Calculated properties

At the r2SCAN+rVV10 level, the reaction Si-O + HBr → Si-Br + H-O of one molecule with one Si-O bond in BPSG with an atomic ratio B:P:Si = 3:2:14 (modeled as Si₂₈B₆P₄O₇₅) (reacted configuration for one typical 1.61 Å bond, starting first shell of attacked Si: 4 O, of departing O: 2 Si, starting angle at O 150°) (remark: the glass is a bond-switching model) shows a q_Bader(attacked Si) of 3.16 e, an atoms-in-molecules (AIM) net charge of the leaving oxygen of -1.45 e, a partial charge (Bader) on the molecule's Br of -0.68 e and a QTAIM charge of the transferred H atom of 0.65 e.
According to rev-vdW-DF2//r2SCAN+rVV10, aniline adsorbed on Ge(100)-(2×1), with one SH and one H on each dimer, and every SH on the same side of the row (adsorbed without dissociation, 0.78/nm²) (remark: not checked against measurements) has an adsorption energy, defined as E(adsorbate/surface) − E(surface) − E(free adsorbate) of -0.60 eV.
According to DLPNO-CCSD(T)/CBS//B3LYP-D4 plus ωB97M-V/SMD solvation, HF₂⁻-induced rupture of the Si–H bond of SiH(OH)₂-H in aqueous media (associative pathway, 3 additional explicit waters, etchant concentration 1 mol/L) (remark: this method missed its lab check) has a free energy of activation ΔG_act (25 °C, max. rise from reactants or any prior minimum) of 58.2 kJ mol⁻¹ and a log10 of the pseudo-first-order Eyring rate constant per bond in s⁻¹ at 25 °C and 1 mol/L etchant of 2.6.
At the HSE06 level, the Hᵢ defect in C-type Sc₂O₃ (overall spin moment 1 μB when the defect charge is 0, 0 μB when it is -1) (remark: one charge is never the lowest (negative U); such energies were too low in their lab check) shows a vertical emission energy for radiative capture of an electron by the defect in charge state 0 of 1.89 eV, an E_opt (vertical), electron photoionization to the conduction band from charge -1 of 4.97 eV, a vertical PL energy, valence band hole captured by the defect at q = -1 of 0.74 eV and a vertical optical ionization energy, hole to the valence band, initial charge state 0 of 3.81 eV.
At the detailed balance with unit sticking on r2SCAN+rVV10//rev-vdW-DF2 level, CpH* on Rh(100) (remark: the same calculation in rev-vdW-DF2 missed its lab check on binding energies) shows a log10 of the desorption rate constant in s⁻¹ at 200 °C of -14.4, a log10 of the desorption rate constant in s⁻¹ at 300 °C of -8.8 and a log10 of the desorption rate constant in s⁻¹ at 400 °C of -4.9.
According to r2SCAN ΔSCF on r2SCAN+rVV10 geometries, an O atom (bonded to H and C, and to Al of the surface) of intact adsorbed EtOH on bare, unpassivated amorphous Al₂O₃ (adsorbed at an areal density of 0.90/nm²) (remark: one small patch, and a learned potential made the glass; at best metastable, as a reacted form is lower) has an O 1s core ionization energy (relative to the vacuum level of the surface with no adsorbate, calibrated using one experimental peak) of 540.52 eV, an O 1s chemical shift referenced to the substrate's own O 1s line of 3.65 eV, an O 1s BE shift from the substrate line (initial-state part only) of 2.70 eV and a relaxation contribution to the O 1s chemical shift with respect to the substrate peak of 0.95 eV.
According to LDA, a 6-layer stack of WS₂ in AbA CaC AbA CaC AbA BcB stacking (site letters run upward through the stack, cations lowercase and anions uppercase) (remark: not checked against measurements) has an interlayer spacing between layers 1 and 2 from the bottom (nearest atomic planes) of 2.936 Å, an interlayer spacing between layers 2 and 3 from the bottom (nearest atomic planes) of 2.942 Å, an interlayer spacing between layers 3 and 4 from the bottom (nearest atomic planes) of 2.944 Å, an interlayer spacing between layers 4 and 5 from the bottom (nearest atomic planes) of 2.942 Å and an interlayer spacing between layers 5 and 6 from the bottom (nearest atomic planes) of 2.934 Å.
According to RPBE-D3//r2SCAN+rVV10, dicobalt hexacarbonyl tert-butylacetylene adsorbed on Si(111), with one Cl on each top Si atom (adsorbed without dissociation, 0.87/nm²) (remark: not checked against measurements) has an adsorption energy, defined as E(adsorbate/surface) − E(surface) − E(free adsorbate) of -0.65 eV.
At the r2SCAN+rVV10 level, the etch step (*N)2(*NH)SiCl + HCl(g) → (*N)(*NH)SiCl2 + *NH (HCl breaking the Si-N back bond (to *N)) on β-Si₃N₄(0001) with a mixed termination of 6.0 NH and 6.0 Cl per nm² (cell area 1.50 nm²) (remark: the saddle covers only a later part of the step; the saddle may be that of another motion) shows an out-of-plane dipole change per cell at the transition state (relative to the surface before reaction, positive outwards) of -0.14 e Å.
According to PBEsol, rock-salt MgO with 4 Ga for Mg and 2 Mg vacancies per 16 formula units (stress-free C2/m structure, most stable ordering found, pseudocubic frame with a ≤ b ≤ c) (remark: not checked against measurements) has a unit-cell dimension a of 4.188 Å, a cell length b of 4.200 Å, a unit-cell edge length c of 4.222 Å, a Vf.u. of 18.56 Å^3 and a maximum absolute deviation of the lattice angles α, β, γ from 90° of 0.2 degrees.
At the r2SCAN+rVV10 level, a single In atom adsorbed on TiN(111) with a monolayer of NH in the positions the next N layer would occupy (remark: this method missed its lab check on barriers; an idealized termination) shows a surface migration energy by the hopping mechanism, easiest direction of 0.255 eV.
At the HSE06 level, Cd on Ge's site in rutile GeO2 [P42/mnm] shows a shortest Cd–O bond length, q = 0 of 2.03 Å, a Cd off-site displacement, q = 0 of 0.00 Å, a shortest Cd–O bond length, q = -1 of 2.07 Å, a Cd off-site displacement, q = -1 of 0.00 Å, a shortest Cd–O bond length, q = -2 of 2.10 Å and a Cd off-site displacement, q = -2 of 0.00 Å.
At the PBEsol level, amorphous solid Ni₇₂Al₁₈N₁₀ (rapid quench from the liquid, moments initialised ferromagnetically) (remark: a learned potential made the glass) shows a shortest N–N distance of 2.81 Å, a shortest N–Al distance of 1.88 Å, a shortest N–Ni distance of 1.77 Å, a shortest Al–Al distance of 2.58 Å, a shortest Al–Ni distance of 2.23 Å and a shortest Ni–Ni distance of 2.25 Å.
At the HISS level, H interstitial near the amorphous Al₂O₃/amorphous SiO₂ interface (d = 4.7 Å from interface 1 into a-SiO₂, bonding: 1 O (q = +1), 1 Si (q = -1)) (remark: one site in one model; a metastable level in HSE06; the H stays a proton, with its electrons on the stack's own atoms; not converged with the cell's size; the same calculation in HSE06 missed its lab check) shows a trap energy ET − EV for the 0/-1 transition, with respect to the a-Al₂O₃ valence band of 4.18 eV.
At the RPBE level, a single F atom adsorbed on Mo(211) (remark: not checked against measurements) shows an adatom binding energy relative to the free atom (negative = bound) of -5.358 eV.
According to HSE06, Bi on Sn's site in rutile SnO2 [P42/mnm] (net spin 1 μB at charge 0 and 0 μB at charge -1) (remark: such values missed their lab check) has a 0 K emission peak width (FWHM) for capture of a VBM hole by the -1 charge state of 0.51 eV.
According to DD-PBE0 on HSE06 geometries, Li on Al's site next to Sc on Al's site in wurtzite AlN [P63mc] (charge +1, spin 3/2, about Cs symmetry, nucleus: Al with 4 N at 1.87 to 1.89 Å, 5.1 Å from the atom with the most spin, mean of 2 alike) has a ²⁷Al quadrupolar coupling constant of 3.73 MHz and a net spin within the atom's Voronoi cell of -0.004 electrons.
According to PBE0-D3(BJ)/SMD//B3LYP-D4, the aqueous cleavage of the Si-O bond of Si(OH)3-OSi(OH)3 (a cluster model of SiO2) by HF (1 further explicit water, etchant at 1 mol/L, associative path) (remark: this method missed its lab check; in ωB97M-V/SMD it lies below a neighboring minimum, so is no barrier from that side) has a ΔG(TS4) vs. separated reactants (Si–O cleavage, 25 °C) of 38.2 kJ mol⁻¹.
At the rev-vdW-DF2 with HSE06 band edges level, the Mo_{Mg} defect in ordered Mg₀.₅Zn₀.₅Se [P4̄m2] (ordered structure, atoms exchanged with the bulk elements) (remark: not checked against measurements) shows an energy of defect formation with the Fermi level at the gap centre of 4.43 eV and an energetically most favorable charge state, Fermi level halfway between VBM and CBM of 1 e.
At the HSE06 level, the (Hᵢ–Cl_{O}) defect complex in baddeleyite (ZrO₂) (charge -1, spin 1/2, on the O site with 3 Zr at a mean 2.09 Å, about C1 symmetry, nucleus: Zr with 6 O at 2.12 to 2.30 Å and 1 Cl at 2.47 Å, with the most spin) shows a net spin within the atom's Voronoi cell of 0.440 electrons, a l = 0 projected spin population in the atom's PAW sphere of 0.034 electrons, a p-projected spin magnetization within the atom's PAW sphere of -0.001 electrons and a d-projected spin magnetization within the atom's PAW sphere of 0.327 electrons.
At the optB88-vdW on rev-vdW-DF2 geometries level, an ordered monolayer of the carboxylic acid C7H6O2 (R-COOH → RCOO* + ½ H2, R = phenyl) on bare Pt(111) (5 molecules per nm², 2 per cell) (remark: not checked against measurements) shows an average reaction energy per adsorbate (uncoated surface and gas as reference, negative = favourable) of -0.84 eV.
According to r2SCAN+rVV10, the band of the Hf-N stretch of N bonded to two C and Hf (mixed with the N-C stretch of CH3 bonded to N; one mode per cell) at the reacting site before the step (O)2Hf(NEtMe)2* + H2O → (O)2Hf(NEtMe)(OH)* + HNEtMe (earlier: Hf(NEtMe)4 binds at O-H and loses NEtMe as HNEtMe, then the grafted group loses NEtMe as HNEtMe to another O-H) on amorphous SiO2 with 4.1 OH per nm² (1.5 nm² cell) (remark: one small patch, and a learned potential made the glass) has a mean internuclear distance r of the bonds taking part in the stretch of 2.024 Å, a Cartesian force constant of the bonded pair projected onto the bond axis of 18.8 eV/Å² and a relative weight of the specified vibration in the band of 35 %.
According to HSE06 on r2SCAN geometries, substitutional Cu on the Zn site at the Se-core 30° Shockley partial in ZnSe [F4̄3m] (Burgers vector 1/6⟨112⟩, line direction ⟨110⟩, glide plane (111), lowest-energy core found, one defect per 16.0 Å of line) (remark: not checked against measurements) has a most stable charge state at the dislocation core with the Fermi level at mid-gap of 1 e, a thermodynamically stable defect charge state in bulk, midgap Fermi level of -1 e and a charge transition level ε(0/-1) in the bulk, relative to the VBM of 0.64 eV.
At the r²SCAN level, W interface diffusion at the Mo(110) ∥ TiN(111) CSL interface (Ti termination) (surface cell ratio 14:13, misorientation 0.8°, ε1 = 0.2% and ε2 = -2.7% in TiN) (remark: this method missed its lab check; an idealized interface) shows a total activation energy for diffusion along [1̄11] of 4.40 eV, a total activation energy for diffusion along [11̄2] of 4.40 eV, an activation energy difference relative to bulk diffusion, along the easiest direction of -0.31 eV and an activation energy in the easiest direction minus the bulk value, plus the segregation energy of -0.31 eV.